Computed values

| Compound | Space group | System | Functional | Result |
|---|---|---|---|---|
| Hf5 In2 | - | (100) surface slab, approximately 13 Å thick, {211} in cubic notation, with scandium replacing the outermost hafnium | HSE06 | E_vac − E_F 3.29 eV |
| NpOSe | P4/nmm | neutral Se vacancy, 24-atom cell, from the pure elements | r2SCAN | formation energy 0.32 eV |